Calculated properties

According to PBE, Ce2Pt2CdPb (Cm) has a unit-cell edge length a of 12.31 Å, a unit-cell parameter b of 4.533 Å, a lattice constant c of 5.383 Å, a theoretical density of 11.07 g/cm3, a mean nearest-neighbour distance of 2.842 Å and an angle between the a and c axes of the conventional cell of 98.67 °.

At the PBE level, tetragonal HgMnPb2O4 (#123) (at 5 gigapascals) shows a unit-cell edge length a of 3.700 Å, a lattice constant c of 9.337 Å, a theoretical density of 9.533 g/cm3, a mean nearest-neighbour distance of 2.172 Å, a d_min(Hg–first shell) of 2.746 Å and a longest Hg–X distance (X = first-shell neighbor) of 2.746 Å.

According to PBEsol, rhombohedral ordered Cs0.5K0.5Cl (#166) has a unit-cell edge length a of 4.626 Å, a lattice constant c of 22.97 Å, a theoretical density of 2.842 g/cm3, a mean nearest-neighbour distance of 3.232 Å, a d_min(Cs–first shell) of 3.406 Å and a longest Cs–X distance (X = first-shell neighbor) of 3.406 Å.

According to PBEsol, TaSiC2 (P63mc) has a unit-cell edge length a of 3.191 Å, a lattice constant c of 11.05 Å, a theoretical density of 7.944 g/cm3, a mean nearest-neighbour distance of 1.957 Å, a d_min(Ta–first shell) of 2.042 Å and a longest Ta–X distance (X = first-shell neighbor) of 2.151 Å.

At the PBE level, monoclinic NiPd2PtSi4 (#6) ((001) plane strained biaxially by +1.5%) shows a unit-cell edge length a of 5.602 Å, a unit-cell parameter b of 3.556 Å, a lattice constant c of 5.889 Å, a theoretical density of 8.197 g/cm3, a mean nearest-neighbour distance of 2.399 Å and a d_min(Ni–first shell) of 2.364 Å.

At the PBEsol level, trigonal PbSbAsO6 (#163) shows a unit-cell edge length a of 5.139 Å, a lattice constant c of 10.81 Å, a theoretical density of 6.716 g/cm3, a mean nearest-neighbour distance of 1.957 Å, a d_min(Sb–first shell) of 2.003 Å and a longest Sb–X distance (X = first-shell neighbor) of 2.003 Å.

According to PBEsol, Si2GeO6 (C222) has a unit-cell edge length a of 5.143 Å, a unit-cell parameter b of 9.045 Å, a lattice constant c of 5.667 Å, a theoretical density of 2.832 g/cm3, a mean nearest-neighbour distance of 1.630 Å and a d_min(Ge–first shell) of 1.733 Å.

According to rev-vdW-DF2, trigonal ordered MoS0.5Se0.25Te1.25 (#156) has a unit-cell edge length a of 3.411 Å, a lattice constant c of 27.00 Å, a theoretical density of 7.109 g/cm3, a mean nearest-neighbour distance of 2.602 Å, a d_min(Se–first shell) of 2.552 Å and a longest Se–X distance (X = first-shell neighbor) of 2.552 Å.

At the PBE level, orthorhombic Al3Ga3P4As2 (#25) (under uniaxial strain of -1% in the [010] direction) shows a unit-cell edge length a of 3.952 Å, a unit-cell parameter b of 3.912 Å, a lattice constant c of 16.79 Å, a theoretical density of 3.607 g/cm3, a mean nearest-neighbour distance of 2.401 Å and a d_min(Ga–first shell) of 2.393 Å.

According to PBE, orthorhombic Ag2Pt3Ru5 (#65) (under uniaxial strain of -3% in the [100] direction) has a unit-cell edge length a of 3.759 Å, a unit-cell parameter b of 19.60 Å, a lattice constant c of 4.054 Å, a theoretical density of 14.52 g/cm3, a mean nearest-neighbour distance of 2.681 Å and a d_min(Pt–first shell) of 2.708 Å.

According to PBEsol, Li2HfMoO6 (R3) (-1.5% uniaxial strain along [0001]) has a unit-cell edge length a of 5.171 Å, a lattice constant c of 13.56 Å, a theoretical density of 6.099 g/cm3, a mean nearest-neighbour distance of 1.940 Å, a d_min(O–first shell) of 1.843 Å and a longest O–X distance (X = first-shell neighbor) of 2.171 Å.

According to PBE, monoclinic GeSi2N4 (#6) ((100) plane strained biaxially by -0.8%) has a unit-cell edge length a of 7.832 Å, a unit-cell parameter b of 2.972 Å, a lattice constant c of 7.779 Å, a theoretical density of 3.887 g/cm3, a mean nearest-neighbour distance of 1.759 Å and a d_min(Ge–first shell) of 1.825 Å.

As measured, ZnTe (P63mc) has a = 4.31, c = 7.09 Å (hexagonal high-temperature form, high-temperature form, above 430 C). As measured, ZnTe (cubic, F-43m) has a density of 5.72 g/cm³ (298 K). According to PBE, hexagonal zinc telluride (#186) has a unit-cell edge length a of 4.360 Å, a lattice constant c of 7.175 Å, a theoretical density of 5.426 g/cm3 and a mean nearest-neighbour distance of 2.675 Å.

At the PBE level, hexagonal Nb2Ti7 (#187) shows a unit-cell edge length a of 4.638 Å, a lattice constant c of 8.406 Å, a theoretical density of 5.523 g/cm3 and a mean nearest-neighbour distance of 2.715 Å.

Experimentally, unstrained Si3N4 (alpha, P31c) has a = 7.766, c = 5.6 Å. Experimentally, unstrained Si3N4 (α, P31c) has a density of 3.2 g/cm³ (ceramic, hot pressed). According to PBEsol, alpha-silicon nitride (under uniaxial strain of -1% in the [0001] direction) has a unit-cell edge length a of 7.792 Å, a lattice constant c of 5.578 Å, a theoretical density of 3.177 g/cm3, a mean nearest-neighbour distance of 1.729 Å, a d_min(Si–first shell) of 1.721 Å and a longest Si–X distance (X = first-shell neighbor) of 1.748 Å.

At the PBE level, tetragonal SnSi2Ge3 (#119) shows a unit-cell edge length a of 4.093 Å, a lattice constant c of 17.42 Å, a theoretical density of 4.468 g/cm3, a mean nearest-neighbour distance of 2.481 Å, a d_min(Sn–first shell) of 2.625 Å and a longest Sn–X distance (X = first-shell neighbor) of 2.625 Å.